First-principles data

With r²SCAN+rVV10, we obtain for HgHfS2 in R-3m a bulk modulus of 29 GPa.
With DFT (r2SCAN), we obtain for K2LiGaN2 in Ibam a calculated band gap of 2.02 eV.